Simulation summary

1. CuAu-type In₀.₅Ga₀.₅As, beryllium–silicon defect pair (Be_Ga–Si_In), In and Ga in alternate (001) planes (the real alloy is mostly random), charge 0, C1 symmetry, local vibrational mode: the 6th highest of 6: r²SCAN polar angle θ of the displacement relative to c (defect Si) 87 °
2. reaction Al(Me-amd)(CH3)* → Al(Me-amd)* + CH3* on Al-terminated Ni2Al3(10-11), Me-amd: N,N'-dimethylacetamidinate: rev-vdW-DF2 (remark: the saddle has no imaginary mode on a rigid slab) Al-C bond length in the transition state (breaking bond) 3.09 Å, net Bader charge on the adsorbate in the activated complex -2.60 e, zero-point energy contribution to the forward activation barrier -0.03 eV
3. amorphous Ga-Zn oxide (Ga:Zn = 1:5), O atom (neighbours Ga at 1.82 Å (which has 4 O), Zn at 1.96 Å (4 O), Zn at 1.97 Å (4 O)), defect-free, quenched sample 4, 1 eV broadening, energy scale calibrated to ZnO's measured peak: r2SCAN with half a core hole (remark: such values missed their lab check; a learned potential made the glass) O K-edge absorption threshold (taken at a cross-section of 0.25 Mb) 532.06 eV, normalized first moment of the O K-edge XAS spectrum over 528–548 eV 538.83 eV, X-ray absorption peak energy Ep (O K edge, 1st of 2 peaks) 535.2 eV, O K-edge XAS peak position (peak 2 of 2) 542.5 eV
4. O–O bond cleavage (O₂* → 2 O*) on Ir(111) at a Cp precoverage of 1.2 per nm², supercell area of 1.61 nm²: rev-vdW-DF2 length of the breaking O-O bond at the TS 1.68 Å, abs(ν_imag) at the TS, rigid slab 380 cm⁻¹, net Bader charge on the adsorbate in the activated complex -0.92 e, zero-point energy contribution to the forward activation barrier -0.03 eV
5. diffusion of the Si self-interstitial along the coincidence interface of B20 CoSi(001) with N-terminated TiN(111), matched at 6:15 surface cells, rotated by 0°, TiN strained by 1.5% and -2.4%: GGA-PBEsol (remark: the same calculation in r2SCAN missed its lab check; an idealized interface; the defect's lowest form includes an antisite, and might come apart; a path might leave an antisite behind; not relaxed in its magnetic state; the interface was relaxed in a higher electronic state) migration energy along [010] 2.02 eV, lowest-direction migration energy relative to bulk 0.43 eV, migration barrier in the easiest direction minus the bulk's, plus the segregation energy -5.23 eV
6. BN (space group F-43m, No. 216), beryllium–beryllium defect pair (Be_B–Be_B), net charge -1, spin state S = 1/2, defect symmetry ~C2v: HSE summed spin population Σρ(B) -0.01 electrons, summed spin population Σρ(Be) 0.05 electrons, summed spin population Σρ(N) 0.96 electrons
7. HfN (space group Fm-3m, No. 225), isolated [111] nanowire with a diameter of 0.61 nm, made, 20-atom Hf₁₀N₁₀ repeat unit: PBEsol on rescaled r2SCAN geometries (remark: this method missed its lab check on elements' work functions; partly reconstructed from the ideal cut; counted from a Fermi level inside its gap) work function 3.11 eV
8. Pt (space group Fm-3m, No. 225), Si_Pt at the 60° 1/2⟨110⟩ dislocation, b = 1/2⟨110⟩, line direction ⟨110⟩, slip plane (111), defect spacing of 8.3 Å along the line: RPBE on PBEsol geometries (remark: the same calculation in r2SCAN missed its lab check in other metals) defect–dislocation binding energy, positive for attraction 0.94 eV
9. single Pd adatom on the Cu(110) surface: GGA-PBEsol (remark: the same calculation in r2SCAN+rVV10 missed its lab check on barriers) adatom migration barrier for hopping in the most favorable direction 0.394 eV, activation energy for adatom hopping in the second easiest direction 1.697 eV, Ea for exchange with a surface atom 0.407 eV
10. OH-terminated α-cristobalite SiO₂(101) with 4.9 single Si-OH groups per nm², band of the bend of OH bonded to Si (mixed with the Si-O stretch of OH bonded to Si; motion of the slab's own bonds; one mode per cell) at the reacting site before the step O-H* + BCl3 → O-BCl2* + HCl, 1.6 nm² surface cell: GGA-PBEsol (remark: not checked against measurements) IR band intensity per simulation cell (electric field along the surface normal) 11 km/mol
11. a-Hf₀.₅Zr₀.₅O₂/a-SiO₂ stack, O atom (bonded to 2 Hf at 1.91 to 1.98 Å with an angle of 119°; 2.3 Å from the defect's centre; 0.2 Å into the amorphous SiO2 from the interface) at interstitial H (charge -1; 2.5 Å into the amorphous SiO2 from the interface) in a stack: HSE06 ΔSCF (remark: atoms' shifts narrowly missed their lab check; one small model of the interface) O 1s core-level shift relative to the same atom in the defect-free structure -2.01 eV
12. atomic I adsorbed on Co/Si-terminated CoSi(100) precovered with 3.2 Me-amd per nm², 1.56 nm² cell, Me-amd: N,N'-dimethylacetamidinate: rev-vdW-DF2 (remark: the layer has a lower arrangement that the search missed) sum of net atomic Bader charges over the adsorbate -0.44 e, adsorbate-induced work function change 0.35 eV, highest adsorbate normal-mode frequency (harmonic approximation) 95 cm⁻¹
13. 4H-SiC, aluminum–boron defect pair (Al_Si–B_Si), 4H polytype, charge 0, on the Si site with 4 C at 1.88 to 1.89 Å and the Si site with 4 C at 1.89 to 1.90 Å, atom: C with 1 B at 1.60 Å, 2 Si at 1.88 Å and 1 Al at 2.05 Å, 1.6 Å from the defect: r2SCAN ΔSCF (remark: such values missed their lab check) initial-state component of the carbon 1s XPS chemical shift, referenced to the same crystallographic site in the defect-free host -0.05 eV
14. (0001)-oriented β-Si₃N₄ with 6.0 NH₂ and 6.0 NH surface species per nm², band of the Si-N stretch of NH2 bonded to Si (2 modes per cell) at the reacting site after the step N-H* + Si(nPr)Cl3 → N-Si(nPr)Cl2* + HCl, 1.5 nm² surface cell: GGA-PBEsol (remark: not checked against measurements; the product may have lower forms) IR band intensity per simulation cell (electric field along the surface normal) 26 km/mol
15. gaseous WCl5(NiPr2), name: pentachloro(diisopropylamido)tungsten: ωB97X-D3(BJ) shortest central atom–ligand distance d(W–Cl) 2.297 Å, longest center-to-ligand W–Cl distance 2.334 Å, d(W–N) 1.919 Å, smallest Cl–W–Cl bond angle 87 °, largest ∠Cl–W–Cl 177 °, smallest ∠(Cl–W–N) 91 °
16. Si-I, gallium–tin defect pair (Ga_Si–Sn_Si), lowest formation energy configuration for each q: HSE hydrostatic strain-induced shift in formation energy for charge state q = 0 at ΔV/V = -1.5% 138 meV, hydrostatic strain-induced shift in formation energy for charge state q = 0 at ΔV/V = +1.5% -136 meV, ΔEf at -2% biaxial strain in the (001) plane, lowest-energy defect orientation, q = 0 179 meV, ΔEf at +2% biaxial strain in the (001) plane, lowest-energy defect orientation, q = 0 -268 meV, change in defect formation energy at -1% strain under uniaxial stress along [110] for charge state 0, most favorable orientation 14 meV, change in defect formation energy at +1% strain under uniaxial stress along [110] for charge state 0, most favorable orientation -80 meV
17. ScSi(010) surface reaction cyclo[C(CH₃)CH₂CH₂CH₂CH₂](ad) → cyclo[C(CH₃)CH₂CH₂CH₂CH](ad) + H(ad) (Sc/Si-terminated, axis convention c < a < b): harmonic transition-state theory on RPBE//rev-vdW-DF2 base-10 logarithm of the forward reaction rate constant in s⁻¹ at 200 °C 6.6, base-10 logarithm of the forward reaction rate constant in s⁻¹ at 300 °C 7.7, base-10 logarithm of the forward reaction rate constant in s⁻¹ at 400 °C 8.5, log10 of the backward rate constant in site⁻¹ s⁻¹ at 300 °C and unit coverages 6.9
18. reaction Rh(acac)(CO)2* → Rh(acac)(CO)* + CO* on Rh(111) precovered with 3.8 CO per nm², 1.57 nm² cell, acac: acetylacetonate: rev-vdW-DF2 Rh-C bond length in the transition state (breaking bond) 2.38 Å, abs(ν_imag) at the TS, rigid slab 77 cm⁻¹, net Bader charge on the adsorbate in the activated complex -0.09 e, zero-point energy contribution to the forward activation barrier -0.02 eV
19. Ni(CH₂CHCH₂)₂* → Ni(CH₂CHCH₂)(CH₂CCH₂)* + H* step on Si-terminated NiSi₂(111) at a CH₂CHCH₂ precoverage of 5.2 nm⁻², supercell area of 1.15 nm²: r2SCAN+rVV10//rev-vdW-DF2 (remark: the same calculation in rev-vdW-DF2 missed its lab check on clean surfaces' barriers; the surface itself rearranges; it may split as it lands; the layer has a lower arrangement that the search missed; the search may have missed a lower arrangement of the layer) energy barrier for the surface reaction from the adsorbed initial state 2.37 eV
20. InGaZnO₄ (R3m) doped with bromine to 7.7×10²⁰ atoms/cm³ (1.56% of the oxygen sites), separate Ga and Zn layers, neutral dopants (periodic supercell), site neighbored by 1 Ga and 3 Zn, pristine r2SCAN lattice, spin-orbit coupling excluded: r²SCAN (remark: the same calculation in HSE06 missed its lab check) calculated band-gap change ΔEg for jellium electron doping of the pure host to the same carrier concentration -0.001 eV, optical bandgap increase of the undoped host with as many excess electrons in a homogeneous neutralizing background 1.007 eV, conductivity effective mass of the undoped host with an equal electron concentration in jellium 0.390 m₀, unscreened plasma energy Ep of the undoped host with an equal conduction-electron density on a uniform positive background 1.65 eV
21. the gas-phase ligand exchange Co(CH2CHCH2)(CO)3 + TiCl4 → CoCl(CO)3 + Ti(CH2CHCH2)Cl3: ωB97X-D3(BJ) TS entropy for step 1 of 2 at 298 K and 1 bar relative to the separated reactants, triplet path -117.4 J/(mol K), zero-point vibrational energy contribution to the TS enthalpy for step 1 of 2 relative to the separated reactants, triplet path -11.3 kJ mol⁻¹
22. amorphous 10:1:1 indium-gallium-zinc oxide, O atom (neighbours Ga at 1.88 Å (which has 5 O), Zn at 1.93 Å (4 O), In at 2.13 Å (5 O); 1.88 Å from the defect) at an O vacancy (charge +2; the missing O was bonded to 2 In and 1 Zn; nearest metals Zn at 2.2 Å, In at 2.3 Å, In at 2.9 Å, Ga at 3.0 Å and In at 3.6 Å), broadened by 1 eV, energy scale aligned to the experimental peak of ZnO: r2SCAN with half a core hole (remark: such values missed their lab check; a learned potential made the glass) O K-edge NEXAFS peak position (5th of 5) 547.1 eV
23. α-Al₂O₃ (0001) (hydroxylated, bridging OH: 15.3 nm⁻²), O atom (in CH3AlClO3; bonded to 2 O; accepting an H bond from O) of the adsorbed product of the step O-AlMeCl* + O3 → O-AlCl(OOOMe)* (earlier: AlMe2Cl monomer binds at O-H and loses Me as CH4), adsorbate coverage of 0.73 per nm²: r2SCAN ΔSCF on r2SCAN+rVV10 geometries (remark: not checked against measurements; the product may have lower forms; less sure, as electrons probably drifted into a level that the hole pulls down) ΔEB(O 1s) vs. gaseous O₃ (O bonded to 2 O) -8.59 eV, final-state part of the O 1s core-level shift relative to O bonded to 2 O in gas-phase O₃ -2.52 eV
24. Ru(CO)4 adsorbed on Ru/Si-terminated CsCl-type RuSi(110) precovered with 14.4 Si per nm², 0.97 nm² cell: rev-vdW-DF2 (remark: this method missed its lab check on clean surfaces; an adsorbed state may be short-lived) adsorption energy ΔE_ads (exothermic negative) -2.13 eV
25. protonolysis reaction SiCl₃CH₃(g) + HCl(g) → SiCl₄(g) + CH₄(g): ωB97X-D3(BJ) r(Si–Cl) for the bond formed in the first product 2.02 Å, Mayer bond order (MBO) of the newly formed Si–Cl bond in the first product 1.25, q_Hirshfeld(Si) in product 1 0.34 e, r_H–C (new bond in product 2) 1.10 Å, Mayer bond order (MBO) of the newly formed H–C bond in the second product 1.00
26. gas-phase ligand exchange AlH(CH3CH(CH3)O)(CH3) + SiH4 → AlH2(CH3CH(CH3)O) + SiH3CH3: PBE0-D3(BJ)//ωB97X-D3(BJ) (remark: not checked against measurements) H(TS) − H(separated reactants) at 298 K on the singlet (S = 0) surface 91.9 kJ mol⁻¹
27. hydroxylated m-HfO₂(001) (7.6 bridging OH nm⁻²), reaction O-H* + O-TiCl3* → (O)2TiCl2* + HCl (later ligand exchange; following O-H* + TiCl4 → O-TiCl3* + HCl; the grafted Ti is bonded to two O and one OH of the surface), cell area 1.06 nm²: HSE06-D3(BJ)//r2SCAN+rVV10 calculated pre-reaction bandgap of the thin slab with surface states included 4.09 eV, position of the slab's highest filled level on the vacuum scale prior to the reaction step -8.38 eV, slab LUMO energy relative to vacuum before the reaction step -4.29 eV, calculated E_LUMO − E_HOMO of the thin slab after the step (surface states counted, any volatile product removed) 3.72 eV, E_HOMO (slab, vs. vacuum, after reaction, any gas product removed) -7.64 eV, vacuum-aligned lowest empty level of the slab after reaction and purge of any gaseous product -3.92 eV
28. non-crystalline SrTiO₃, reaction Sr-O + NH3 → Sr-NH2 + H-O of one molecule with one Sr-O bond, at one 2.5 Å bond picked as typical, with the attacked Sr bonded to 8 O, and the leaving O to 1 Ti and 4 Sr at angles of 87°, 95°, 104° and 105° to the bond: PBE0-D3(BJ) on r2SCAN+rVV10 geometries (remark: not checked against measurements; a learned potential made the glass; other bonds change too; the search is unsure in glasses with a metal) pre-reaction complex (PRC) formation energy from the free gas molecule and the empty glass host 0.26 eV
29. cubic In₂O₃, gadolinium substitutional on indium (Gd_In), indium site of C2 point symmetry, uncharged defect: r²SCAN Gd displacement from the ideal lattice site 0.00 Å
30. amorphous In-Ga-Zn oxide (In:Ga:Zn = 2:3:1), In atom (neighbours O at 2.09, 2.14, 2.15, 2.18, 2.41 and 2.48 Å; nearest metal Ga at 3.06 Å; 5.03 Å from the defect) at an O vacancy holding one H (charge 0; as H on metal; the missing O was bonded to 1 In, 1 Ga and 1 Zn; nearest metals Ga at 1.9 Å, Zn at 2.0 Å, In at 2.1 Å, In at 3.2 Å and In at 3.2 Å): r²SCAN (remark: a learned potential made the glass; it may ionize in a larger cell; this form is never the stable one in HSE06) s contribution to the local spin moment in the PAW sphere 0.003 electrons, spin-up minus spin-down p occupancy of the atom's PAW sphere 0.000 electrons, d-orbital spin population in the atom's PAW sphere 0.000 electrons
31. an O dangling bond (backed by one Hf) with added H near the interface of amorphous HfO2 on monolayer WS2, 2.0 Å into the amorphous HfO2 from interface 1: HISS (remark: one site in one model; a lower structure may be missing; not checked against measurements) passivation reaction energy (negative = exothermic) with H₂ molecules as the reservoir, EF at mid-gap of monolayer WS₂ -2.53 eV
32. amorphous oxide of Ga and Zn in the atomic ratio 1:1, O atom (neighbours Ga at 1.91 Å (which has 5 O), Zn at 2.01 Å (5 O), Zn at 2.06 Å (4 O), Zn at 2.07 Å (4 O); 2.72 Å from the defect) at an O vacancy (charge 0; the missing O was bonded to 2 Ga and 1 Zn; nearest metals Ga at 1.5 Å, Ga at 1.6 Å, Zn at 2.3 Å, Zn at 3.3 Å and Ga at 3.6 Å): LAK with a full core hole on r2SCAN geometries (remark: such values missed their lab check; a learned potential made the glass) O K-edge XANES onset shift (same atom, with defect minus without) -0.54 eV, O K-edge absorption centroid shift relative to the same atom without the defect -0.09 eV